First-principles data

rev-vdW-DF2 predicts that CH2CH2I adsorbed on Ir(111) precovered with 2.9 CH2CHCH2 per nm² (1.03 nm² cell) (remark: the layer rearranges into a higher form than its reference, and a lower one may exist) has a shortest bond from adsorbate C to surface Ir of 2.14 Å, a shortest bond from adsorbate I to surface Ir of 2.73 Å, a C-H bond length within the adsorbate of 1.10 Å, a C-C bond length within the adsorbate of 1.49 Å and a C-I bond length within the adsorbate of 2.27 Å.